Calculated properties

Crystal	Case	Functional	Remark	Result
aqueous [Hg(NH<sub>3</sub>)<sub>3</sub>(H<sub>2</sub>O)<sub>2</sub>]²⁺ ion	singlet, trigonal-bipyramidal structure	ωB97M-V/SMD//B3LYP-D4 with no outer waters	-	orbital energy of the HOMO -10.893 eV; ε<sub>LUMO</sub> (orbital may be diffuse) 0.144 eV; gas-to-solution transfer energy (continuum solvent model) -839.1 kJ/mol; dipole moment about the center of mass 0.73 D
aqueous [Fe(C2H8N2)2(H2O)2]³⁺	octahedral, doublet, ligand bound by 4 amine N; ligand, in any protonation state: ethylenediamine	ωB97M-V/SMD//B3LYP-D4 with no outer waters	-	orbital energy of the HOMO -11.535 eV; ε<sub>LUMO</sub> (orbital may be diffuse) -0.861 eV; gas-to-solution transfer energy (continuum solvent model) -1779.6 kJ/mol; dipole moment about the center of mass 4.74 D
[GeF<sub>6</sub>]2- in aqueous media	octahedral coordination, spin singlet	ωB97M-V/SMD//B3LYP-D4 with no outer waters	-	orbital energy of the HOMO -11.811 eV; ε<sub>LUMO</sub> (orbital may be diffuse) 0.972 eV; gas-to-solution transfer energy (continuum solvent model) -860.0 kJ/mol; dipole moment about the center of mass 0.01 D
neutral complex [Au(CH<sub>2</sub>N<sub>5</sub>)(H<sub>2</sub>O)] in water	linear, singlet, ligand bound by 1 ring N; ligand, in any protonation state: 5-aminotetrazolate	ωB97M-V/SMD//B3LYP-D4 with no outer waters	-	orbital energy of the HOMO -8.830 eV; ε<sub>LUMO</sub> (orbital may be diffuse) 0.752 eV; gas-to-solution transfer energy (continuum solvent model) -145.1 kJ/mol; net dipole moment 17.62 D
aqueous [Au(NH<sub>3</sub>)<sub>3</sub>(OH)]²⁺ ion	square-planar geometry, singlet state	ωB97M-V/SMD//B3LYP-D4 with no outer waters	-	orbital energy of the HOMO -11.116 eV; ε<sub>LUMO</sub> (orbital may be diffuse) -0.909 eV; gas-to-solution transfer energy (continuum solvent model) -951.2 kJ/mol; dipole moment about the center of mass 9.41 D
[PtCl(OH)<sub>4</sub>(H<sub>2</sub>O)]⁻ in aqueous solution	octahedral coordination, spin singlet	ωB97M-V/SMD//B3LYP-D4 with no outer waters	-	orbital energy of the HOMO -9.506 eV; ε<sub>LUMO</sub> (orbital may be diffuse) 0.213 eV; gas-to-solution transfer energy (continuum solvent model) -321.3 kJ/mol; dipole moment about the center of mass 6.98 D
[Ce(HO<sub>2</sub>)(H<sub>2</sub>O)<sub>7</sub>]³⁺(aq)	distorted capped square antiprismatic, singlet, ligand bound by 1 O and 1 OH, protonated at coordinated O; ligand, in any protonation state: peroxide	ωB97M-V/SMD//B3LYP-D4 with no outer waters	-	orbital energy of the HOMO -11.145 eV; ε<sub>LUMO</sub> (orbital may be diffuse) -2.477 eV; gas-to-solution transfer energy (continuum solvent model) -1916.8 kJ/mol; dipole moment about the center of mass 14.76 D
[Ce(H<sub>2</sub>O)<sub>9</sub>]4+ (solvent: water)	tricapped trigonal prismatic, singlet	ωB97M-V/SMD//B3LYP-D4 with no outer waters	-	orbital energy of the HOMO -12.824 eV; ε<sub>LUMO</sub> (orbital may be diffuse) -3.709 eV; gas-to-solution transfer energy (continuum solvent model) -3161.9 kJ/mol; dipole moment about the center of mass 1.84 D
neutral complex [Hf(C<sub>3</sub>H<sub>6</sub>NO<sub>2</sub>)(OH)<sub>3</sub>(H<sub>2</sub>O)] in water	distorted octahedral, singlet, ligand bound by 1 amine N and 1 carboxyl O; ligand, in any protonation state: β-alaninate	ωB97M-V/SMD//B3LYP-D4 with no outer waters	-	orbital energy of the HOMO -10.107 eV; ε<sub>LUMO</sub> (orbital may be diffuse) 0.675 eV; gas-to-solution transfer energy (continuum solvent model) -192.8 kJ/mol; net dipole moment 14.72 D
aqueous [Fe(C<sub>5</sub>H<sub>9</sub>NO<sub>2</sub>)(OH)(H<sub>2</sub>O)<sub>4</sub>]²⁺ ion	octahedral, sextet, ligand bound by 1 carboxyl O, protonated at amine N; ligand, in any protonation state: L-prolinate	ωB97M-V/SMD//B3LYP-D4 with no outer waters	-	orbital energy of the HOMO -10.881 eV; ε<sub>LUMO</sub> (orbital may be diffuse) -1.284 eV; gas-to-solution transfer energy (continuum solvent model) -788.2 kJ/mol; dipole moment about the center of mass 5.55 D
neutral complex [CdCl<sub>2</sub>(H<sub>2</sub>O)<sub>4</sub>] in water	octahedral coordination, spin singlet	ωB97M-V/SMD//B3LYP-D4 with no outer waters	-	orbital energy of the HOMO -9.967 eV; ε<sub>LUMO</sub> (orbital may be diffuse) 0.444 eV; gas-to-solution transfer energy (continuum solvent model) -133.3 kJ/mol; net dipole moment 5.35 D
neutral complex [RuOF<sub>3</sub>(OH)(H<sub>2</sub>O)] in water	distorted octahedral structure, 2S + 1 = 1	ωB97M-V/SMD//B3LYP-D4 with no outer waters	-	orbital energy of the HOMO -11.489 eV; ε<sub>LUMO</sub> (orbital may be diffuse) -3.037 eV; gas-to-solution transfer energy (continuum solvent model) -74.2 kJ/mol; net dipole moment 5.43 D
aqueous [Al(H<sub>2</sub>NSO<sub>3</sub>)(H<sub>2</sub>O)<sub>5</sub>]²⁺ ion	octahedral, singlet, ligand bound by 1 sulfuryl O; ligand, in any protonation state: sulfamate	ωB97M-V/SMD//B3LYP-D4 with no outer waters	-	orbital energy of the HOMO -11.216 eV; ε<sub>LUMO</sub> (orbital may be diffuse) 0.274 eV; gas-to-solution transfer energy (continuum solvent model) -1020.8 kJ/mol; dipole moment about the center of mass 23.77 D
[SbF<sub>4</sub>(OH)<sub>2</sub>]⁻ in aqueous solution	octahedral coordination, spin singlet	ωB97M-V/SMD//B3LYP-D4 with no outer waters	-	orbital energy of the HOMO -11.593 eV; ε<sub>LUMO</sub> (orbital may be diffuse) 0.072 eV; gas-to-solution transfer energy (continuum solvent model) -249.1 kJ/mol; dipole moment about the center of mass 5.42 D
aqueous [In(C6H6NO6)(H2O)3]	capped octahedral, singlet, ligand bound by 1 amine N and 3 carboxyl O; ligand, in any protonation state: nitrilotriacetate	ωB97M-V/SMD//B3LYP-D4 with no outer waters	-	orbital energy of the HOMO -9.846 eV; ε<sub>LUMO</sub> (orbital may be diffuse) 0.267 eV; gas-to-solution transfer energy (continuum solvent model) -329.9 kJ/mol; net dipole moment 18.03 D
[MnF<sub>5</sub>]2- in aqueous media	square pyramidal, quintet	ωB97M-V/SMD//B3LYP-D4 with no outer waters	-	orbital energy of the HOMO -9.811 eV; ε<sub>LUMO</sub> (orbital may be diffuse) 0.176 eV; gas-to-solution transfer energy (continuum solvent model) -880.6 kJ/mol; dipole moment about the center of mass 3.20 D
[CrO(O<sub>2</sub>)<sub>2</sub>(OH)]⁻ in aqueous solution	roughly pentagonal pyramidal, singlet, ligand bound by 4 O; ligand, in any protonation state: peroxide	ωB97M-V/SMD//B3LYP-D4 with no outer waters	-	orbital energy of the HOMO -9.480 eV; ε<sub>LUMO</sub> (orbital may be diffuse) -0.487 eV; gas-to-solution transfer energy (continuum solvent model) -242.6 kJ/mol; dipole moment about the center of mass 2.14 D
aqueous [MoF(OH)(H<sub>2</sub>O)<sub>4</sub>]⁺ ion	six-coordinate octahedral, total spin 3/2	ωB97M-V/SMD//B3LYP-D4 with no outer waters	-	orbital energy of the HOMO -8.112 eV; ε<sub>LUMO</sub> (orbital may be diffuse) 0.403 eV; gas-to-solution transfer energy (continuum solvent model) -458.8 kJ/mol; dipole moment about the center of mass 18.08 D
neutral complex [RuO(O<sub>2</sub>)(OH)<sub>2</sub>(H<sub>2</sub>O)] in water	trigonal bipyramidal, triplet, ligand bound by 1 O; ligand, in any protonation state: peroxide	ωB97M-V/SMD//B3LYP-D4 with no outer waters	a ligand is largely a radical, so the oxidation state is only formal	orbital energy of the HOMO -9.227 eV; ε<sub>LUMO</sub> (orbital may be diffuse) -1.461 eV; gas-to-solution transfer energy (continuum solvent model) -157.1 kJ/mol; net dipole moment 14.56 D
aqueous [Cu(C<sub>2</sub>H<sub>2</sub>N<sub>3</sub>)(H<sub>2</sub>O)<sub>5</sub>]⁺ ion	octahedral, doublet, ligand bound by 1 ring N; ligand, in any protonation state: 1,2,4-triazole	ωB97M-V/SMD//B3LYP-D4 with no outer waters	-	orbital energy of the HOMO -9.614 eV; ε<sub>LUMO</sub> (orbital may be diffuse) -0.676 eV; gas-to-solution transfer energy (continuum solvent model) -367.1 kJ/mol; dipole moment about the center of mass 16.45 D
aqueous [TiF(OH)3(H2O)2]	distorted octahedral, singlet	ωB97M-V/SMD//B3LYP-D4 with no outer waters	-	orbital energy of the HOMO -11.043 eV; ε<sub>LUMO</sub> (orbital may be diffuse) 0.567 eV; gas-to-solution transfer energy (continuum solvent model) -130.2 kJ/mol; net dipole moment 9.76 D
aqueous [YCl2(H2O)6]⁺	dodecahedral, singlet	ωB97M-V/SMD//B3LYP-D4 with no outer waters	-	orbital energy of the HOMO -10.215 eV; ε<sub>LUMO</sub> (orbital may be diffuse) 0.367 eV; gas-to-solution transfer energy (continuum solvent model) -366.3 kJ/mol; dipole moment about the center of mass 5.81 D
aqueous [TiO(H<sub>3</sub>PO<sub>4</sub>)(H<sub>2</sub>O)<sub>4</sub>]²⁺ ion	distorted octahedral, singlet, ligand bound by 1 phosphoryl O, protonated at phosphoryl O ×3; ligand, in any protonation state: phosphate	ωB97M-V/SMD//B3LYP-D4 with no outer waters	-	orbital energy of the HOMO -12.081 eV; ε<sub>LUMO</sub> (orbital may be diffuse) -0.117 eV; gas-to-solution transfer energy (continuum solvent model) -987.0 kJ/mol; dipole moment about the center of mass 17.17 D
water-solvated C<sub>3</sub>H<sub>7</sub>NO<sub>2</sub>S	singlet, protonated at amine N and thiol S; ligand, in any protonation state: L-cysteinate	ωB97M-V/SMD//B3LYP-D4 with no outer waters	-	orbital energy of the HOMO -9.491 eV; ε<sub>LUMO</sub> (orbital may be diffuse) 0.813 eV; gas-to-solution transfer energy (continuum solvent model) -167.0 kJ/mol; net dipole moment 14.12 D